Computed values

With HSE06, we obtain for half-Heusler TiRhSb a theoretical Eg^dir of 2.39 eV, a theoretical fundamental gap including spin–orbit effects of 1.43 eV and a theoretical min. direct gap (incl. SOC) of 2.36 eV.
Calculations on monoclinic KPbMnCl₅ in C2/c with r²SCAN+U+rVV10 yield a potassium electric field gradient (Vzz) of 2.11 ×10²¹ V/m², a quadrupole asymmetry parameter for potassium of 0.19, an absolute value of eQV_zz/h at the potassium nucleus of 3.07 MHz, a K NQR frequency ν_NQR (highest line) of 1.54 MHz, a lead electric field gradient (Vzz) of -18.9 ×10²¹ V/m² and a quadrupole asymmetry parameter for lead of 0.20.
Calculations on triclinic YCuMo₂O₈ in P1 with r2SCAN yield an elastic stiffness C45 of -13.7 GPa, an elastic stiffness C46 of 3.6 GPa and an elastic stiffness C56 of 5.7 GPa.
Calculations on tetragonal Mg₃Rh₄Ge in P4/mmm with r2SCAN yield an incompressibility of 152 GPa.
Calculations on monoclinic Ca₅Sb₂ in C2/c with r²SCAN+rVV10 yield an atomic volume of 34 Å³/atom.
Calculations on Ca12Ag6In in Im-3 with r2SCAN yield an ε2^inter(3 eV) of 4.0 and an ε2^inter(5 eV) of 2.6.
With r2SCAN, we obtain for tetragonal Mn₂TaGe in I4/mmm a ρλ along the worst axis of 17.2 ×10⁻¹⁶ Ω m².
Calculations on trigonal DyErAg₂O₄ in P3̄m1 with r2SCAN yield a shortest Ag–O distance of 2.06 Å, a shortest Er–O distance of 2.25 Å and a shortest Dy–O distance of 2.27 Å.